Simulation summary

GaSb5Te9 [P3m1]; DFT-LDA; density of states within about 0.4 eV of the Fermi energy: 0.254 states/eV per atom